When tetragonal W3As4 [I4/mmm] is calculated with PET-OMAD-S (machine-learned potential), the formation energy per atom is 0.13 eV per atom.
We ran WC on Hf5Mo4 [P-3m1] and found that its formation energy per atom is -0.04 eV per atom.